First-principles data

| Formula | Symmetry | Case | Theory | Remark | Volume [Å³/atom] |
|---|---|---|---|---|---|
| CdZn5S5Se | P3m1 | - | PET-MAD-S 1.6 (machine-learned potential) | - | 21.0 |
| Gd3ScO | Pm-3m | +2.4% biaxial strain in the (001) plane | HISS | not the ground state | 25.3 |